DFT results

| Formula | Space group | Theory | Remark | Hole effective mass (harmonic mean over directions) [m₀] |
|---|---|---|---|---|
| LuNa2GaS4 | I-4 | PBEsol | doubtful | 3.179 |